Computed values

1. Ti2Ag (I4/mmm), -1% uniaxial strain along [001]: HSE12s theoretical band gap 0.00 eV